First-principles data

With HSE06@PBE, we obtain for a freestanding sheet of MoO3 (+2.25% biaxial strain in its plane) an ionization potential (IP) of 9.7 eV.
With Stillinger-Weber (force field), we obtain for Cd3S2Se in Cm (-2.25% biaxial strain in the (100) plane) an average volume per atom of 25 Å3/atom.
With PBE+D3, we obtain for PbHg6Se7 in R3m an enthalpy of formation of -0.3 eV per atom.
With r2SCAN meta-GGA, we obtain for Pt3Ir3Ta2B2 in P4mm an enthalpy of formation of -0.3 eV per atom.
With HSE06@PBE, we obtain for Al2O3 in R3m (+2.4% uniaxial strain along [0001]) a computed lowest direct band-gap energy E_dir of 5.930 eV. In experiments on unstrained Al2O3 (α, R-3c), the band gap is 8.8 eV (300 K).
Calculations on YLaMgO4 in I4mm (at 4 GPa) with DFT-LDA (remark: doubtful) yield a directionally averaged hole effective mass (harmonic mean) of 1.635 m0.
With r2SCAN+rVV10, we obtain for GeSi11 in C2 an enthalpy of formation of 0.0 eV per atom.
Calculations on Cu4NBr in P-43m with DFT (PBEsol) yield a lowest optical phonon frequency at Γ (imaginary shown as negative) of -35.81 1/cm.
Calculations on BaGe in Cmcm (+2% uniaxial strain along [100], other dimensions held) with PET-MAD-S 1.6 (machine-learned potential) yield a strain energy Es of 3.313 meV/atom and a uniaxial normal stress (compression negative) of 1.567 GPa.
With DFT (PBE), we obtain for ZnNiMn2 in P4/mmm (-1% uniaxial strain along [100]) a DOS within ~0.2 eV of EF of 0.713 states/eV per atom, a Fermi velocity averaged over the Fermi surface of 3.315 10⁵ m/s, a spin polarisation in the vicinity of the Fermi level of -45.20 %, a maximum atom-resolved spin moment of 3.389 Bohr magnetons, a strain energy Es of 0.107 meV/atom and a uniaxial normal stress (compression negative) of -0.286 GPa.
With PBE+D3(BJ), we obtain for InTlS3 in R3m (+2% biaxial strain in the (0001) plane, other dimensions held) an average distance from each atom to its closest neighbor of 2.643 Å, a shortest bond length from Tl to its first coordination sphere of 2.612 Å and a longest Tl bond length in the first coordination shell of 2.959 Å.
Calculations on Co2Nb in Fd-3m (on the lattice of MoCo2) with DFT (PBEsol) yield an average distance from each atom to its closest neighbor of 2.443 Å and an average distance from the Nb site to its 16 nearest neighbors of 2.739 Å.